First-principles data

ZrTiC (C2/m, no. 12), face: (1 0 1), rich: C; r2SCAN meta-GGA; surface energy of the most stable (101) termination in the C-rich limit 1.90 J/m²; WF of the (101) termination with the lowest surface energy at the C-rich chemical potential limit 3.66 eV